First-principles data

With HSE06, we obtain for CdZn$_{5}$S$_{6}$ (R3, No. 146) (+4.5% uniaxial strain along [11-20]) a calculated band gap of 2.91 eV.
With r²SCAN, we obtain for Ca$_{3}$NiMnO$_{6}$ (R$\bar{3}$c, No. 167) (-3.6% biaxial strain in the (11-20) plane) (remark: not the ground state; doubtful: two programs disagree under PBEsol) a median energy of the optical transitions of 7.124 eV.
Calculations on Mg$_{7}$SnO$_{8}$ (R$\bar{3}$m, No. 166) with r²SCAN yield a volume of 10.0 Å³ per atom.
With PET-OMAD-S (machine-learned potential), we obtain for GaAl4P4As (R3m) an elastic constant C44 of 35.96 GPa, a Poisson's ratio (Hill average) of 0.276, a Vickers hardness (empirical estimate) of 6.243 GPa, a longitudinal speed of sound in a polycrystal of 6.681 km/s, a transverse speed of sound in a polycrystal of 3.715 km/s and an elastic Debye temperature of 447.4 K.
With PET-OMat-S (machine-learned potential), we obtain for PtTiGeSi (P4mm, No. 99) an elastic constant C44 of 64.94 GPa and a Poisson's ratio (Hill average) of 0.402.
Calculations on Cs$_{2}$PdF$_{3}$I (Amm2, No. 38) with HSE06 yield a volume of 27.7 Å³ per atom.
Calculations on Pb6CdSnSe8 (P2/m) (-0.5% uniaxial strain along [100]) with BEEF-vdW yield an energy relative to the unstrained cell of 0.127 meV/atom and a uniaxial stress, positive in tension of -0.248 GPa.
With EAM (force field), we obtain for WCo (Pm$\bar{3}$m, No. 221) (remark: not the ground state) a volume of 13.8 Å³ per atom.
Calculations on Au$_{2}$Pb (Fd$\bar{3}$m, No. 227) (-1.5% biaxial strain in the (001) plane) with LDA yield an energy relative to the unstrained cell of 4.152 meV/atom and a mean in-plane stress, positive in tension of -1.793 GPa.
With HSE06, we obtain for Cr$_{7}$Ge (Pm$\bar{3}$, No. 200) a density of states within about 0.2 eV of the Fermi level of 0.436 states/eV per atom.
Calculations on Mg$_{6}$Te$_{5}$Se (C2/m, No. 12) (-1.2% uniaxial strain along [010]) with WC (remark: doubtful) yield a mean electron mass of 0.21 electron masses.
Calculations on monoclinic Mo3ReS6Te2 (#8) (at 4 GPa) with rev-vdW-DF2 yield a volume of 18.5 Å³ per atom.
With PBEsol, we obtain for MgAlInGeO$_{6}$ (R3, No. 146) a mean electron mass of 0.29 electron masses.
Calculations on Ca$_{2}$MoO$_{5}$ (C2, No. 5) with PBEsol (remark: without LO-TO splitting) yield a top optical phonon of 800 cm⁻¹.
With PBEsol, we obtain for Cu2ZnGaTe4 (I-4) (remark: without LO-TO splitting) a top optical phonon of 199 cm⁻¹.
With PET-OMat-S (machine-learned potential), we obtain for AuNiAl$_{2}$ (P3m1, No. 156) an elastic constant C44 of 48.72 GPa, a Poisson's ratio (Hill average) of 0.375, a longitudinal speed of sound in a polycrystal of 4.380 km/s, a transverse speed of sound in a polycrystal of 1.957 km/s and an elastic Debye temperature of 265.7 K.